compound	case	method	remark	result
diffusion of C along the coincidence interface between Cu(111) and N-terminated TiN(111)	matched at 4:3 surface cells, rotated by 30°, TiN strained by -2.4% and -2.4%	RPBE	the same calculation in r2SCAN missed its lab check; an idealized interface	ΔE_sub of C relative to the most stable C state there 0.00 eV; energy penalty for interstitial occupancy by C relative to its most stable state there 0.18 eV
amorphous indium gallium oxide with an atomic In:Ga ratio of 1:5	O atom (bonded to 3 Ga; 1.72 Å from the defect) at an O vacancy (charge +2; the missing O was bonded to 3 Ga; nearest metals Ga at 1.9 Å, Ga at 1.9 Å, Ga at 2.0 Å, Ga at 3.5 Å and Ga at 3.6 Å)	r2SCAN	not checked against measurements; a learned potential made the glass; without the cell's charged background, about 0.2 eV higher per unit of positive charge; with the core hole its sign may differ	ΔEB(O 1s, initial state) with respect to the pristine-film O average -0.20 eV; O 1s binding energy shift without final-state effects, relative to the same atom in the absence of the defect -0.14 eV
reaction Rh(C2H4)2(acac)* → Rh(CH3C(O)CHC(CH2)O)(C2H4)2* + H* on Rh(111) precovered with 7.6 CO per nm²	1.57 nm² cell, acac: acetylacetonate	harmonic transition-state theory on rev-vdW-DF2	this method missed its lab check on clean surfaces' barriers; may be too fast, as any rise to the separated fragments isn't counted	decadic logarithm of the forward rate coefficient in s⁻¹ at 200 °C 8.1; decadic logarithm of the forward rate coefficient in s⁻¹ at 300 °C 9.0; decadic logarithm of the forward rate coefficient in s⁻¹ at 400 °C 9.5
the reactant complex of the gas-phase ligand exchange WO(CH3)F3 + Al(CH3)3 → WO(CH3)2F2 + Al(CH3)2F	singlet	PW6B95-D3(BJ)//ωB97X-D3(BJ)	not checked against measurements	relative enthalpy at 298 K (vs. separated reactants) -40.0 kJ/mol